Simulation summary

Task: estimate the DFT-HSE06 result for a Re_{Hf} center in CdI2-type HfS2.
Answer: d_NN(Re–S) at q = 0 2.45 Å, rhenium displacement from the lattice site in the 0 charge state 0.01 Å, d_NN(Re–S) at q = -1 2.45 Å and rhenium displacement from the lattice site in the -1 charge state 0.05 Å